* corundum (Al2O3), nearest-neighbor Cl_O–V_Al pair, charge -2, atom: Al with 5 O at 1.77 to 2.08 Å and 1 Cl at 2.25 Å, 2.2 Å from the defect: r2SCAN ΔSCF (remark: such values missed their lab check, which had only other elements) core-level Al 2p binding-energy shift (relative to the perfect crystal) -0.77 eV, initial-state part of the Al 2p shift (relative to the perfect crystal) -0.69 eV, final-state (screening) part of the Al 2p shift (relative to the perfect crystal) -0.08 eV